Calculations on MgNi₅As₂ (space group Immm, No. 71) with DFT (r2SCAN) yield an interband ε2 (0.5 eV) of 75, an interband ε2 (0.75 eV) of 52, an interband ε2 (1 eV) of 40, an interband ε2 (1.25 eV) of 30, an interband ε2 (1.5 eV) of 26 and an interband ε2 (2 eV) of 18.